formula	case	method	remark	²H quadrupole coupling C_Q (eQV_zz/h) [MHz]	EFG tensor asymmetry
amorphous InGaZnO4 of low density (5.53 g/cm³)	H atom (neighbours In at 1.93 Å (which has 5 O), In at 2.04 Å (5 O); nearest O at 2.60 and 2.78 Å) at interstitial H (charge -1; as H on metal; nearest metals In at 1.9 Å, In at 2.0 Å, In at 3.6 Å, In at 3.7 Å and In at 3.7 Å)	HSE06 on r2SCAN geometries	such values missed their lab check, which had only other elements; a learned potential made the glass; usually not the lowest form at this charge; the sign means little, as η is near 1	-0.030	0.99